According to hybrid DFT (HSE06), the (10-10) surface of Mg3Ir2PdIn3 (space group P-62m) (13.3 Å film) (remark: doubtful: it includes the strain energy of another functional's geometry) has a surface energy of 1.32 J m⁻².
According to MACE-MPA-0 (machine-learned potential), MnPdS$_{2}$(11$\bar{2}$0) surface (space group R$\bar{3}$m) (thickness t = 4.7 Å) has a surface energy of 0.67 J m⁻².
According to r2SCAN+rVV10, SrNiGe$_{3}$(100) surface (space group I4mm) (thickness t = 6.5 Å) has a surface energy of 1.01 J m⁻².
According to hybrid DFT (HSE06), Ba$_{8}$Au$_{2}$P(100) surface (space group C2/m) (thickness t = 13.2 Å) (remark: doubtful: it includes the strain energy of another functional's geometry) has a surface energy of 0.21 J m⁻².
According to hybrid DFT (HSE06), the (100) surface of TiCo (space group Pnma) (13.0 Å film) (remark: doubtful: it includes the strain energy of another functional's geometry) has a surface energy of 2.47 J m⁻².
At the PET-MAD-S 1.6 (machine-learned potential) level, Ta$_{3}$WMo$_{2}$(110) surface (space group P4/mmm) (thickness t = 9.0 Å) shows a surface energy of 2.95 J m⁻².
At the DFT-PBEsol level, tetragonal Heusler FeRh$_{2}$Sn(100) surface (thickness t = 4.1 Å) shows a surface energy of 1.90 J m⁻².
According to DFT-PBEsol, Ta$_{3}$V$_{2}$C$_{5}$(100) surface (space group C2/m) (thickness t = 17.7 Å) has a surface energy of 3.56 J m⁻².
At the DFT (r2SCAN) level, Hf$_{2}$ZrIrN(110) surface (space group Cmcm) (thickness t = 6.2 Å) shows a surface energy of 2.14 J m⁻².
At the optB86b-vdW level, TiPdZnAl(110) surface (space group F$\bar{4}$3m) (thickness t = 10.9 Å) (remark: doubtful: it includes the strain energy of another functional's geometry) shows a surface energy of 1.53 J m⁻².
At the DFT-PBEsol level, Sn$_{2}$HgS$_{3}$(100) surface (space group I4/mmm) (thickness t = 5.9 Å) shows a surface energy of 0.50 J m⁻².
According to PET-OMat-S (machine-learned potential), the (11$\bar{2}$0) facet of WB$_{2}$ (tungsten diboride) (space group R$\bar{3}$m) (thickness t = 6.0 Å) has a surface energy of 2.92 J m⁻².